Compound & Symmetry & System & Theory & Result \\
\hline
GaAlP$_{2}$ & P3m1 & (11-20) surface, 7.7 Å thin film & LDA & ionization energy 5.82 eV \\
HfZrTiGeO$_{8}$ & I-4 & - & PBE & compression modulus 202 GPa \\